Calculated properties

Compound	Space group	Functional	MCA constant [MJ/m³]	E_MAE [meV per magnetic atom]
rhombohedral CrGeOS	R3m	r2SCAN + SOC	0.18	0.067